| compound | symmetry | method | E_form [eV/atom] |
|---|---|---|---|
| CdSiN2 | P-6m2 | r2SCAN+rVV10 | 0.96 |
| CuIr3Ni2 | P3m1 | PET-OMat-S (machine-learned potential) | 0.10 |
| LiAsO3 | R-3c | GGA-PBEsol | -1.39 |
| half-Heusler ScNiBi | - | GGA-PBEsol | -0.69 |